CeH2Cl (P-3m1, trigonal) / r2SCAN+rVV10 / formation energy -1.37 eV/atom
ZnIr3La2Ge4 (P-4m2, tetragonal) / DFT (r2SCAN) / formation energy -0.76 eV/atom
IrAsBr2 (P3m1, trigonal) / r2SCAN+rVV10 / energy above the hull (EAH) 49 meV/atom / crystal binding energy relative to isolated atoms 3.81 eV/atom / mass per unit volume 7.43 g/cm^3 / formation energy with SOC -0.393 eV/atom
PuLaBaO6 (P-31c, trigonal) / DFT (r2SCAN) / in-plane (ab) hole effective mass 9.8 mₑ / hole mass parallel to the c-axis 2.5 mₑ
In4Cu2Ca (Pnma, orthorhombic) / DFT (r2SCAN) / partial DOS of Ca 3d states at E_F per eV and Ca atom 0.30 / partial DOS of Cu 3d states at E_F per eV and Cu atom 0.070 / partial DOS of In 5s states at E_F per eV and In atom 0.074 / partial DOS of In 5p states at E_F per eV and In atom 0.32
Bi2CrY6 (P-62m, hexagonal) / r2SCAN+SOC / magnetocrystalline anisotropy constant -0.029 MJ/m³ / magnetocrystalline anisotropy energy -0.048 meV per magnetic atom
CrV2Si (Ama2, orthorhombic) / DFT (r2SCAN) / mean interband ε″ (800–2500 nm) 55
C17H14O3S (P-1, triclinic) / r2SCAN+rVV10 shifted to the HSE06 gap / static refractive index n(0) 1.81 / optical permittivity ε_opt 3.27 / n at 589 nm 1.87 / birefringence Δn at long wavelengths 0.418 / Δn at 589 nm 0.488 / Abbe coefficient 17
GaNb4C2N (P-6m2, hexagonal) / DFT (r2SCAN) / bulk modulus B_0 221 GPa
Pa2CsO6 (Fd-3m, cubic) / DFT (r2SCAN) / cell volume per atom 20.6 Å³ per atom
BiPr3Cs4S8 (R-3m, rhombohedral) / hybrid DFT (HSE06) (remark: 4f levels left out) / calculated band gap in the presence of spin-orbit coupling 2.88 eV
Ga4Y (Imma, orthorhombic) / DFT (r2SCAN) / partial DOS of Y 4d states at E_F per eV and Y atom 0.39 / partial DOS of Ga 4s states at E_F per eV and Ga atom 0.084 / partial DOS of Ga 4p states at E_F per eV and Ga atom 0.23